Computed values

## uncovered (110) face of molybdenum, surface Mo atom (bonded to 10 Mo, and to Cl of the adsorbate; level with the adsorbate-free surface's top heavy atom; one of 6 alike) beside the adsorbed product of the step MoCl5 → MoCl4* + Cl*, θ = 0.89 nm⁻²
RPBE ΔSCF on r²SCAN+rVV10 geometries results
remark: its lab check passed, but had no case like this; the product may have lower forms
Mo 3d5/2 core-level binding energy relative to E_F (calibrated against one experimental peak): 227.70 eV
Mo 3d5/2 binding energy shift relative to the substrate peak: -0.20 eV